{"compound": "hydroxylated α-cristobalite SiO2(101) (single silanols, 4.9 OH/nm²)", "system": "Zr atom (in C6H20HfN3O3Zr; bonded to 2 O and 3 N) of the adsorbed product of the step Hf-O-H* + Zr(NMe2)4 → Hf-O-Zr(NMe2)3* + HNMe2 (earlier: HfCl4 binds at O-H and loses Cl as HCl, then H2O replaces the grafted group's Cl with OH, releasing HCl (three times)), areal coverage of 0.61 per square nanometer", "method": "r²SCAN ΔSCF on r²SCAN+rVV10 geometries", "remark": "not checked against measurements; the product may have lower forms; less sure for a transition metal in a compound", "core-level Zr 3d5/2 binding-energy shift (relative to Zr bonded to 4 N in gaseous Zr(NMe2)4) [eV]": 0.70, "initial-state part of the Zr 3d5/2 shift (relative to Zr bonded to 4 N in gaseous Zr(NMe2)4) [eV]": 1.14, "final-state (screening) part of the Zr 3d5/2 shift (relative to Zr bonded to 4 N in gaseous Zr(NMe2)4) [eV]": -0.44}
{"compound": "hydroxylated monoclinic ZrO2(-111), with 4.5 bridging OH per nm²", "system": "Zr atom (in C9H17N2Zr; bonded to 2 N and 5 C, and to 2 O of the surface) of the adsorbed product of the step O-H* + ZrCp(NMe2)3 → O-Zr(C5H5)(NMe2)2* + HNMe2, coverage 0.75 per nm²", "method": "HSE06 ΔSCF on r²SCAN+rVV10 geometries", "remark": "not checked against measurements; the product may have lower forms; less sure for a transition metal in a compound", "core-level Zr 3d5/2 binding-energy shift (relative to Zr bonded to 3 N and 5 C in gaseous ZrCp(NMe2)3) [eV]": 0.23}
{"compound": "hydroxylated monoclinic HfO2 (-111) facet with 2.3 terminal OH and 2.3 μ-OH groups per nm²", "system": "Zr atom (bonded to 4 Cl, and to 2 O of the surface) of intact adsorbed ZrCl4, areal coverage of 0.76 per square nanometer", "method": "HSE06 ΔSCF on r²SCAN+rVV10 geometries", "remark": "not checked against measurements; at best metastable, as a reacted form is lower; a bond of the surface opens; less sure for a transition metal in a compound", "core-level Zr 3d5/2 binding-energy shift (relative to Zr bonded to 4 Cl in gaseous ZrCl4) [eV]": -1.92}
{"compound": "p(2×2) asymmetric-dimer reconstruction of clean Si(100)", "system": "Zr atom (bonded to 4 N, and to 2 Si of the surface) of intact adsorbed Zr(NMe2)4, areal coverage of 0.85 per square nanometer", "method": "r²SCAN ΔSCF on r²SCAN+rVV10 geometries", "remark": "not checked against measurements; less sure, as electrons probably drifted into a level that the hole pulls down; less sure for a transition metal in a compound", "core-level Zr 3d5/2 binding-energy shift (relative to Zr bonded to 4 N in gaseous Zr(NMe2)4) [eV]": 0.51, "final-state (screening) part of the Zr 3d5/2 shift (relative to Zr bonded to 4 N in gaseous Zr(NMe2)4) [eV]": -2.23}